Computed values

Q: What does r²SCAN+rVV10 give for 2H-MoS2 (P63/mmc) with a substitutional Cl_S density of 5.8×10²⁰ cm⁻³ (1.56% of the S sublattice) (bulk layered crystal, periodic array of neutral dopants, at the undoped r2SCAN+rVV10 lattice, a competing form, site symmetry 3m) (remark: not checked against measurements)?
A: The energy relative to the preferred form with site symmetry m is 0.06 eV, the mean Cl nearest-neighbour bond length is 2.520 Å, the distance of Cl from the ideal lattice position is 0.13 Å and the magnetic moment per impurity atom is 0.90 μ_B.

Q: What does DFT (r2SCAN) give for P6_3mc AlN with a substitutional S_N concentration of 6.7×10²⁰ cm⁻³ (1.39% of N sites) (periodic array of neutral dopants, at the undoped r2SCAN lattice, a competing form, site symmetry 3m) (remark: not checked against measurements)?
A: The energy relative to the preferred form with site symmetry m is 0.46 eV, the mean S nearest-neighbour bond length is 2.237 Å, the length of the shortest bond to sulfur is 2.231 Å, the length of the longest bond between sulfur and its nearest neighbours is 2.254 Å, the distance of S from the ideal lattice position is 0.01 Å and the magnetic moment per impurity atom is 0.70 μ_B.